DFT results

## Cu (Fm-3m, #225), interstitial-substitutional O-S pair (S on the Cu site), pair at 2.64 Å in a cell of 108 lattice sites, no bridging host atoms, 5 Cu in the first shell of O
PBEsol on rescaled r2SCAN geometries results
remark: not checked against measurements
binding energy (positive if they attract): 0.182 eV

## free-standing monolayer 1H-MoS2 at 2% biaxial tension with two S vacancies, one in each face and as close as possible, plus one adsorbed Ru atom
HSE06+rVV10 on r2SCAN+rVV10 geometries results
remark: the same calculation in r2SCAN+rVV10 missed its lab check
binding energy (at its deepest site, against the free atom, positive if bound): 4.76 eV
energy relative to the free atom (at the transition state for passing through): -3.39 eV
energy relative to an adatom on the pristine sheet (at its deepest site): -2.14 eV
energy relative to an adatom on the pristine sheet (at the transition state for passing through): -0.77 eV

## single Bi atom on suspended single-layer 1T-PtS2 with one V_S in the top face
RPBE on r2SCAN+rVV10 geometries results
remark: the same calculation in r2SCAN+rVV10 missed its lab check; may not be converged
binding energy (at its deepest site, against the free atom, positive if bound): 2.16 eV
energy relative to the free atom (at the transition state for passing through): 0.53 eV
energy relative to an adatom on the pristine sheet (at its deepest site): -2.09 eV
energy relative to an adatom on the pristine sheet (at the transition state for passing through): 0.61 eV

## one Sr atom on free-standing monolayer h-BN with a divacancy
rev-vdW-DF2 on r2SCAN+rVV10 geometries results
remark: the same calculation in r2SCAN+rVV10 missed its lab check
binding energy (at its deepest site, against the free atom, positive if bound): 6.05 eV
energy relative to the free atom (at the transition state for passing through): -2.37 eV
energy relative to an adatom on the pristine sheet (at its deepest site): -5.82 eV
energy relative to an adatom on the pristine sheet (at the transition state for passing through): -2.14 eV

## one Bi atom on free-standing monolayer 1H-MoTe2 with one Te vacancy in the upper face
HSE06+rVV10 on r2SCAN+rVV10 geometries results
remark: the same calculation in r2SCAN+rVV10 missed its lab check
binding energy (at its deepest site, against the free atom, positive if bound): 4.23 eV
energy relative to the free atom (at the transition state for passing through): 1.57 eV
energy relative to an adatom on the pristine sheet (at its deepest site): -3.76 eV
energy relative to an adatom on the pristine sheet (at the transition state for passing through): 2.04 eV

## one Ir atom on free-standing monolayer h-BN with a six-atom hole (one ring)
HSE06+rVV10 on r2SCAN+rVV10 geometries results
remark: the same calculation in r2SCAN+rVV10 missed its lab check
binding energy (at its deepest site, against the free atom, positive if bound): 6.93 eV
energy relative to an adatom on the pristine sheet (at its deepest site): -6.03 eV

## one Ga atom on a free-standing pristine SnS2 monolayer with the octahedral 1T structure
RPBE on r2SCAN+rVV10 geometries results
remark: the same calculation in r2SCAN+rVV10 missed its lab check
binding energy (at its deepest site, against the free atom, positive if bound): 2.42 eV
energy relative to the free atom (at the transition state for passing through): 1.11 eV

## one Cr atom on free-standing graphene with a single C vacancy
HSE06+rVV10 on r2SCAN+rVV10 geometries results
remark: the same calculation in r2SCAN+rVV10 missed its lab check
binding energy (at its deepest site, against the free atom, positive if bound): 5.61 eV
energy relative to the free atom (at the transition state for passing through): -2.20 eV
energy relative to an adatom on the pristine sheet (at its deepest site): -5.35 eV
energy relative to an adatom on the pristine sheet (at the transition state for passing through): -1.95 eV